Zn$_5$CdTe$_6$ in R3m by r²SCAN+rVV10 → electron effective mass 0.11 electron masses
Na3Ba2CaP2Sb in Amm2 by PBEsol → electron effective mass 0.35 electron masses
Au$_2$AgCsSe$_2$ in C2/m by r²SCAN+D3(BJ)-ATM (remark: doubtful) → electron effective mass 0.35 electron masses
Li2TlInI4 in P2/m by r²SCAN+rVV10 (remark: doubtful) → electron effective mass 0.38 electron masses